Simulation summary

r2SCAN meta-GGA predicts that a neutral cobalt vacancy defect in CoHfF6 (space group No. 225) (32-atom supercell) (remark: doubtful) has a DOS near EF (about ±0.4 eV) of 0.381 states/eV per atom.
DFT (PBEsol) gives a bismuth-for-manganese substitution in MgMnHfSe4 (space group No. 74) (1/4 substitution) (remark: doubtful: the moment doesn't fit the electron count, so bands are partly filled on this k-mesh) a DOS near EF (about ±0.4 eV) of 0.213 states/eV per atom, a spin polarisation of the electronic states near the Fermi level of -8.20 %, a net spin magnetisation per cell of 4.955 μ_B and a highest spin moment of any atom of 4.276 μ_B.